First-principles data

r²SCAN predicts that tetragonal YScN2 [P4/mmm] has a mh* (harmonic average over directions) of 0.364 mₑ, a GH of 142.7 GPa, a Hill-averaged Young's modulus of 340.9 GPa, an elastic constant C11 of 377.8 GPa and an elastic constant C12 of 84.24 GPa.
LDA gives trigonal Ga3Sc2InN6 [P3m1] a mh* (harmonic average over directions) of 0.608 mₑ.
GGA-PBEsol predicts that trigonal RbAgI2 [P-3m1] has a mh* (harmonic average over directions) of 0.834 mₑ.
PBEsol+D3(BJ) predicts that monoclinic Li2CdGeO4 [C2/m] has a mh* (harmonic average over directions) of 1.443 mₑ.
GGA-PBE gives tetragonal BaPbTi2O6 [P4mm] (remark: doubtful) a mh* (harmonic average over directions) of 1.617 mₑ.
r²SCAN predicts that trigonal TiPBr [P3m1] has a mh* (harmonic average over directions) of 1.106 mₑ.
r²SCAN predicts that tetragonal Zr2GeSiO8 [I-4] (remark: doubtful) has a mh* (harmonic average over directions) of 1.545 mₑ.
GGA-PBEsol predicts that orthorhombic Sn2PO4Cl [Ama2] (under biaxial strain of -0.8% in the (001) plane) has a mh* (harmonic average over directions) of 0.637 mₑ, a strain energy per atom of 0.815 meV/atom and an average of the two in-plane principal stresses (tension taken as positive) of -0.691 GPa.
PBE+D3(BJ) gives cubic SrF2 [Fm-3m] (-1.6% biaxial strain in the (110) plane) a mh* (harmonic average over directions) of 2.086 mₑ, a strain energy per atom of 3.386 meV/atom and an average of the two in-plane principal stresses (tension taken as positive) of -2.150 GPa.
GLLB-SC predicts that trirutile-type MgTa2O6 (under 12 GPa) has a mh* (harmonic average over directions) of 2.182 mₑ.
LDA gives trigonal GaAl2As3 [P3m1] a mh* (harmonic average over directions) of 0.169 mₑ.
r²SCAN gives tetragonal RbNaO [P4/nmm] a mh* (harmonic average over directions) of 2.994 mₑ.